Mg2MoO4 in Fd-3m by r²SCAN → largest local moment 0.99 μ_B, volume magnetization μ<sub>0M</sub> 0.00 T, E(lowest non-FM order) − E(FM) -2 meV per magnetic atom
F12 Ga1 Mn2 Na5 in No. 2 by r²SCAN+U, with HSE06's ε∞ → ε<sub>s</sub> 9.5
B2 N4 Sc1 Y1 in No. 166, temperature: 300 by HSE06 → HSE06 lattice thermal conductivity κ<sub>lat</sub> in the c direction at 300 K from the phonon Boltzmann equation 27.00 W/(m K)
Na2NiO2 in Immm, temperature: 300 by r²SCAN+U → c-axis lattice thermal conductivity at 300 K from the Boltzmann transport equation with r2SCAN+U 9.55 W/(m K)